DFT results

We ran detailed balance with unit sticking on RPBE//rev-vdW-DF2 on surface-bound Al(CH3)Br2 on aluminum-terminated Al3Ta(110) (remark: the same calculation in rev-vdW-DF2 missed its lab check on binding energies) and found that its log10 of the rate constant for desorption in s⁻¹ at 200 °C is 5.4, its log10 of the rate constant for desorption in s⁻¹ at 300 °C is 7.4 and its log10 of the rate constant for desorption in s⁻¹ at 400 °C is 8.8.
When the RuSi(110)/O/RuSi(110) sandwich (CsCl-type RuSi, 6.7 O atoms per nm²) (stack given from the bottom upwards, close-packed rows aligned) is calculated with LAK + Landauer transport (remark: the same calculation in r2SCAN missed its lab check on sharp joins of pure metals; an idealized interface; a lower structure may exist), the RA product is 7.84 fΩ m², the mean electron reflectance is 77.2 % and the areal Landauer conductance is 0.09846 ×10¹⁵ S/m².
When cyclo[C(CH(CH3)2)CH2CH2CH(CH3)CH2CH2] adsorbed on Ru(0001) is calculated with rev-vdW-DF2 (remark: some starts fell apart, so it may be short-lived), the shortest C–Ru bond length between adsorbate and surface is 2.26 Å, the shortest H–Ru bond length between adsorbate and surface is 1.92 Å, the length of the longest C-C bond within the adsorbed species is 1.55 Å and the d_C–H of the adsorbed species is 1.15 Å.
When an O atom (bonded to 1 In, 1 Ga and 2 Zn; 2.65 Å from the defect) at an O vacancy (charge 0; the missing O was bonded to 2 In, 1 Ga and 1 Zn; nearest metals Ga at 2.0 Å, Zn at 2.5 Å, In at 2.6 Å, In at 2.9 Å and Zn at 3.3 Å) in low-density amorphous structure of InGaZnO4 at 4.75 grams per cubic centimetre is calculated with HSE06 on r2SCAN geometries (remark: such values missed their lab check; a learned potential made the glass), the electric quadrupole coupling constant C_Q of the O-17 nucleus is -2.55 MHz.
We ran r2SCAN + defect scattering theory on a native zirconium interstitial in ZrAl [Cmcm] (one host Al atom pushed out of its lattice position) (remark: not checked against measurements; less reliable, as a host atom has left its site; may depend on the cell's size; another form may be the real one) and found that its Δρ0,avg/c in the dilute limit is 58.9 μΩ cm per at.%, its dρ_0,a/dc (c → 0) is 25.0 μΩ cm per at.%, its dilute-limit defect resistivity per at.% for current along b is 78.7 μΩ cm per at.% and its dilute-limit defect resistivity per at.% for current along c is 72.9 μΩ cm per at.%.
We ran ωB97M-V//ωB97X-D3(BJ) on the gas-phase electron-impact dissociative ionization e + TiF(NH3) → TiF⁺ + NH3 + 2e (remark: not checked against measurements; a ground state's spin is unsure) and found that its thermochemical threshold at 0 K is 7.69 eV.
When an O atom (bonded to 3 In and 1 Ga; 3.97 Å from the defect) at an O vacancy (charge 0; the missing O was bonded to 3 In and 1 Zn; nearest metals Zn at 1.6 Å, In at 1.9 Å, In at 2.5 Å, In at 2.9 Å and In at 3.1 Å) in a-InGaZnO (In:Ga:Zn = 3:1:2) is calculated with r2SCAN meta-GGA (remark: not checked against measurements; a learned potential made the glass; it may ionize in a larger cell; with the core hole its sign may differ), the initial-state O 1s binding energy relative to the average for oxygen in the defect-free film is 0.53 eV and the defect-induced initial-state shift in the O 1s binding energy of the same atom is 0.02 eV.
When *CH3CCH → *CH3CC + *H on NbSi2(10-12) (Si-terminated) is calculated with harmonic transition-state theory on rev-vdW-DF2 (remark: this method missed its lab check on barriers), the decadic logarithm of the forward rate coefficient in s⁻¹ at 200 °C is 2.5, the decadic logarithm of the forward rate coefficient in s⁻¹ at 300 °C is 4.3, the decadic logarithm of the forward rate coefficient in s⁻¹ at 400 °C is 5.6, the log10 of the reverse rate constant in s⁻¹ at 300 °C, per site at unit coverages is 2.3 and the log10 γ at 300 °C, γ = reaction probability per gas-surface collision is 0.0.
We ran optB88-vdW//r2SCAN+rVV10 on the reaction O-H* + MoO2Cl2 → O-MoO2Cl* + HCl at a full inhibitor layer of butylphosphonic acid (bound by BuPO3H2 + OH* → PC4H10O3* + H2O; 4.5 per nm²), less one molecule per cell, on hydroxylated monoclinic ZrO2(-111), with 4.5 bridging OH per nm² (1.33 nm² cell) (remark: not checked against measurements; from a constrained structure, not a true saddle; the reference layer relaxed to a lower form) and found that its ETS − E(separated reactants) is 0.28 eV, its energy barrier with respect to the adsorbed state is 1.04 eV and its TS energy on the inhibited surface relative to that on the uninhibited surface, each at its best site is 2.15 eV.
When the reaction O-H* + HfCl4 → O-HfCl3* + HCl (first ligand exchange) on hydroxylated β-Ga2O3(010), with 5.8 terminal OH and 5.8 bridging OH per nm² (1.37 nm² cell) is calculated with HSE06-D3(BJ)//r2SCAN+rVV10 (remark: r2SCAN+rVV10 missed its lab check on barriers; a higher saddle may lie on the way), the activation energy with respect to the adsorbed reactant is 1.69 eV, the saddle-point energy relative to the separated reactants is -1.00 eV, the barrier for the back reaction of the adsorbed products is 0.01 eV and the effective energy barrier including the desorption step (largest climb from any state to any later state) is 1.81 eV.
We ran r2SCAN on HSE06 geometries on a vacancy on the carbon sublattice adjacent to nitrogen on the carbon site in 3C-SiC (3C polytype, charge 0, spin 1/2, about Cs symmetry, nucleus: Si with 4 C at 1.88 to 1.89 Å, 3.05 Å from the atom with the most spin, mean of 2 alike) (remark: the isotropic part lacks core polarization) and found that its ²⁹Si isotropic hf coupling (Axx + Ayy + Azz)/3 is -9.83 MHz and its anisotropic part b of the silicon-29 hyperfine interaction (where A∥ = a + 2b) is -1.38 MHz.
We ran DLPNO-CCSD(T)/CBS//B3LYP-D4 plus ωB97M-V/SMD solvation with no outer waters on WO2(OH)2(H2O)2 + C2H2O4 = WO(C2O4)(OH)2(H2O) + 2 H2O (aqueous) (ligand, in any protonation state: oxalate) (remark: not checked against measurements, and ωB97M-V/SMD's mean absolute error on binding constants is 8.1 log units) and found that its decimal logarithm of the equilibrium constant K at 25 °C is 3.1.